Computed values

unsupported 6-cation-layer Hf0.5Zr0.5O2 (100) slab cleaved from the monoclinic P21/c phase, alternating Hf and Zr planes, 1 HF adsorbed per 27 Å² cell on each surface by r²SCAN+rVV10 (remark: not checked against measurements) → mean metal–ligand bond distance ⟨d⟩ in metal layer 1 numbered from the surface and averaged over the two faces 2.091 Å, mean metal–ligand bond distance ⟨d⟩ in metal layer 2 numbered from the surface and averaged over the two faces 2.133 Å, mean metal–ligand bond distance ⟨d⟩ in metal layer 3 numbered from the surface and averaged over the two faces 2.134 Å
a free-standing (011) film of 8 cation layers cut from monoclinic (P21/c) ZrO2, with 1 NH3 taken up on each face per 38 Å² cell by r²SCAN+rVV10 (remark: not checked against measurements) → mean metal–ligand bond distance ⟨d⟩ in metal layer 1 numbered from the surface and averaged over the two faces 2.104 Å, mean metal–ligand bond distance ⟨d⟩ in metal layer 2 numbered from the surface and averaged over the two faces 2.142 Å, mean metal–ligand bond distance ⟨d⟩ in metal layer 3 numbered from the surface and averaged over the two faces 2.140 Å, mean metal–ligand bond distance ⟨d⟩ in metal layer 4 numbered from the surface and averaged over the two faces 2.140 Å
a free-standing (-101) film of 8 cation layers cut from monoclinic (P21/c) HfO2, with 1 × (O added as a peroxide) on each face per 35 Å² cell by r²SCAN+rVV10 (remark: not checked against measurements) → mean metal–ligand bond distance ⟨d⟩ in metal layer 1 numbered from the surface and averaged over the two faces 2.077 Å, mean metal–ligand bond distance ⟨d⟩ in metal layer 2 numbered from the surface and averaged over the two faces 2.125 Å, mean metal–ligand bond distance ⟨d⟩ in metal layer 3 numbered from the surface and averaged over the two faces 2.127 Å, mean metal–ligand bond distance ⟨d⟩ in metal layer 4 numbered from the surface and averaged over the two faces 2.125 Å